hybrid DFT (HSE06) gives vaterite CaCO3 in C2/c a calculated smallest direct gap of 7.11 eV and a calculated band gap with SOC of 7.06 eV. hybrid DFT (HSE06) gives monoclinic SrFe2(SeO3)4 in P2/m a calculated smallest direct gap of 3.50 eV.